Computed values

When a copper substitutional on nickel (Cu_Ni) (13-fold site) in Fe₃Co₄Pt₃Ni₂ (Pm) (substituted fraction x = 1/6) is calculated with optPBE-vdW, the average DOS within approximately ±0.4 eV of the Fermi level is 1.021 states/eV per atom, the DOS spin polarization near E_F is -55.68 %, the M_tot per cell is 52.47 μB and the highest spin moment of any atom is 2.779 μB.